DFT results

Cd3ZnSe4 (space group P-43m), (310) surface | r2SCAN+rVV10 (remark: perhaps lowered by a distortion) | surface energy per unit area: 0.62 J/m²